Formula & Space group & Functional & Result \\
\hline
monoclinic Sr$_2$YRuO$_6$ & P2$_1$/c & DFT-r2SCAN & rms displacement along one axis at 0 K (Sr) 0.042 Å; rms displacement along one axis at 0 K (Y) 0.033 Å; rms displacement along one axis at 0 K (Ru) 0.029 Å; rms displacement along one axis at 0 K (O) 0.059 Å \\
orthorhombic SmCrS$_3$ & Pnma & DFT-r2SCAN & rms displacement along one axis at 0 K (Sm) 0.035 Å; rms displacement along one axis at 0 K (Cr) 0.041 Å; rms displacement along one axis at 0 K (S) 0.048 Å \\
YPd2B2C & I4/mmm & DFT-r2SCAN & rms displacement along one axis at 0 K (Y) 0.041 Å; rms displacement along one axis at 0 K (Pd) 0.036 Å; rms displacement along one axis at 0 K (B) 0.065 Å; rms displacement along one axis at 0 K (C) 0.062 Å \\
Bi12TiO20 & I23 & DFT-r2SCAN & rms displacement along one axis at 0 K (Bi) 0.034 Å; rms displacement along one axis at 0 K (Ti) 0.042 Å; rms displacement along one axis at 0 K (O) 0.064 Å \\
orthorhombic GdPS & Pnma & DFT-r2SCAN & rms displacement along one axis at 0 K (Gd) 0.033 Å; rms displacement along one axis at 0 K (P) 0.050 Å; rms displacement along one axis at 0 K (S) 0.048 Å \\
orthorhombic Cd$_3$SeS$_2$ & Fdd2 & r2SCAN+rVV10 & rms displacement along one axis at 0 K (Cd) 0.047 Å; rms displacement along one axis at 0 K (Se) 0.046 Å; rms displacement along one axis at 0 K (S) 0.054 Å \\
NaTlO2 & R-3m & DFT-r2SCAN & rms displacement along one axis at 0 K (Na) 0.064 Å; rms displacement along one axis at 0 K (Tl) 0.031 Å; rms displacement along one axis at 0 K (O) 0.059 Å \\
mitrofanovite Pt$_3$Te$_4$ & R$\bar{3}$m & r2SCAN+rVV10 & rms displacement along one axis at 0 K (Pt) 0.030 Å; rms displacement along one axis at 0 K (Te) 0.035 Å \\